Calculated properties

When P substituting for N in CaCo2Si2N (I4/mmm) (1 in 5) is calculated with DFT-PBEsol, the N(E) within ~0.4 eV of E$_{F}$ is 0.433 states/eV per atom.